First-principles data

CsAlP2O7 [P21/c, no. 14] was studied in r2SCAN+rVV10, where its formation energy equals -2.8 eV/atom.
yttrium cobalt rhodium boride (Y2CoRhB4) [Pmc21, no. 26] was studied in r2SCAN, where its formation energy equals -0.6 eV/atom.
Ba3SrNb2O9 [P63/m] was studied in r2SCAN+rVV10, where its formation energy equals -3.2 eV/atom.
rubidium beryllium titanium oxide (Rb2BeTiO4) [Cc, no. 9] was studied in r2SCAN+rVV10, where its formation energy equals -2.7 eV/atom.
barium titanium molybdenum oxide (Ba2TiMoO6) [Fm-3m, no. 225] was studied in r2SCAN, where its formation energy equals -3.0 eV/atom.
sodium cadmium tin sulfide (Na2CdSnS4) [Pc, no. 7] was studied in r2SCAN, where its formation energy equals -1.0 eV/atom.
Within r2SCAN, the Na-In compound NaIn2 [Imma, no. 74] is found to have a formation energy of -0.2 eV/atom.
the Li-Dy-Pb compound LiDyPb2 [P4/mmm, no. 123] was studied in PBEsol, where its formation energy equals -0.4 eV/atom.
Within r2SCAN+rVV10, sodium lanthanum magnesium hydride (NaLaMgH6) [P3, no. 143] is found to have a formation energy of -0.5 eV/atom.
yttrium ruthenium osmium boride (YRu2OsB2) [Cmmm, no. 65] was studied in r2SCAN, where its formation energy equals -0.5 eV/atom.
rubidium uranium tantalum oxide (Rb3UTaO7) [Cmcm, no. 63] was studied in r2SCAN, where its formation energy equals -2.8 eV/atom.
thorium ruthenium hydride (ThRuH3) [Pm-3m, no. 221] was studied in PBE, where its formation energy equals -0.3 eV/atom.
Within r2SCAN, rhombohedral BS is found to have a formation energy of -0.5 eV/atom.
Within r2SCAN, scandium cobalt hydride (ScCoH4) [Cmcm, no. 63] is found to have a formation energy of -0.4 eV/atom.
Within PBEsol, calcium platinum gold arsenide (Ca3Pt2AuAs3) [P-6m2, no. 187] is found to have a formation energy of -1.0 eV/atom.
Cd(SCN)2 [P21/c, no. 14] was studied in r2SCAN, where its formation energy equals 0.1 eV/atom. Measurements on Cd(SCN)2 (phase not stated) find a formation enthalpy of 12.43 kcal/mol (298 K).
Within r2SCAN, tungsten beryllium boride (W2BeB) [Amm2, no. 38] is found to have a formation energy of -0.4 eV/atom.
TaO2F [Cc] was studied in r2SCAN+rVV10, where its formation energy equals -3.3 eV/atom.
Within r2SCAN+rVV10, potassium gallium telluride (KGaTe2) [I4/mcm, no. 140] is found to have a formation energy of -0.8 eV/atom.
silver mercury gold sulfide (AgHgAuS2) [C2/c, no. 15] was studied in r2SCAN+rVV10, where its formation energy equals -0.1 eV/atom.
Within r2SCAN, Li2HfF6 [P-31m] is found to have a formation energy of -3.7 eV/atom.
Within r2SCAN, AlSbO4 [I41md] is found to have a formation energy of -2.3 eV/atom.
Within r2SCAN, CsHgAs [C2/m] is found to have a formation energy of -0.4 eV/atom.
Within r2SCAN, calcium zinc germanide (CaZnGe) [P63/mmc, no. 194] is found to have a formation energy of -0.6 eV/atom.